{"compound": "Na₂H₂Se", "space_group": "C2/c", "method": "r2SCAN shifted to the HSE06 gap", "principal index of refraction at λ = 589 nm with vibration direction 35° from c": 1.94, "index of refraction along b at a wavelength of 589 nm": 2.02, "RI at 589 nm (vibration direction 55° from a)": 2.03}